DFT results

Compound; System; Method; Remark; Result
InGaZnO4 with an amorphous structure; "O atom (bonded to 3 In; 2.74 Å from the defect) at an O vacancy holding one H (charge -1; as H on metal; the missing O was bonded to 2 In and 1 Ga; nearest metals Ga at 2.1 Å, Ga at 2.3 Å, In at 2.6 Å, In at 2.8 Å and In at 3.5 Å)"; LAK on r2SCAN geometries; "such values missed their lab check; a learned potential made the glass; it may ionize in a larger cell; metals trap two of the electrons, and in HSE06 such forms are almost never as stable as charge +1"; ¹⁷O quadrupole coupling constant (C_Q) 4.65 MHz
amorphous In-Ga-Zn oxide (In:Ga:Zn = 10:1:1); "O atom (of a hydroxyl; neighbours Zn at 2.08 Å (which has 4 O), In at 2.18 Å (5 O), In at 2.35 Å (6 O); H at 0.985 Å; 0.99 Å from the defect) at interstitial H (charge +1; as a hydroxyl; nearest metals In at 2.5 Å, In at 2.7 Å, Zn at 2.7 Å, In at 2.9 Å and In at 3.1 Å)"; DFT-r2SCAN; "such values missed their lab check; a learned potential made the glass"; "¹⁷O quadrupole coupling constant (C_Q) -5.23 MHz; EFG asymmetry parameter η 0.50"